Calculated properties

Crystal  Space group  System  Method  Remark  Result
(010)-oriented Sn5Se5S surface  C2/m  d_slab = 8.7 Å  HSE  doubtful: it includes the strain energy of another functional's geometry  surface energy γ 0.2 J m⁻²
(11-20)-oriented PbSe surface  P63/mmc  d_slab = 4.2 Å  r²SCAN  -  ionization energy 5.0 eV
TaCo2B4  Immm  -  BEEF-vdW  -  DOS within ~0.2 eV of E_F 0.288 states/eV per atom
La2Ir4CoAs3  P-4m2  As(Ir)× (site 1 of 3), 30-atom cell, chemical potentials of the pure elements  GGA-PBEsol  -  energy of formation 1.3 eV